DFT results

AgRh<sub>2</sub>Zn<sub>3</sub> in Cmmm was studied in optB86b-vdW, where its volume equals 14.0 Å³ per atom.

WZn<sub>7</sub> in Fm-3m was studied in PET-OMat-S (machine-learned potential) (remark: without LO-TO splitting), where its highest zone-center phonon frequency equals 212 cm⁻¹.

Ba<sub>2</sub>O<sub>6</sub>YZr in C2/m was studied in MACE-MPA-0 (machine-learned potential) (remark: without LO-TO splitting), where its highest zone-center phonon frequency equals 664 cm⁻¹.

Within DFT-PBEsol, Mo4CuGa in I422 (on the lattice of Ta4CuGa) is found to have a density of states within about 0.2 eV of the Fermi level of 0.714 states/eV per atom, a Drude plasma energy (mean over directions) of 2.593 eV, a Drude plasma energy (in the basal plane) of 2.399 eV, a Drude plasma energy (along c) of 2.943 eV, a resistivity times mean free path, ρλ (mean over directions) of 22.24 10⁻¹⁶ Ω m² and a resistivity times mean free path, ρλ (in the basal plane) of 24.57 10⁻¹⁶ Ω m².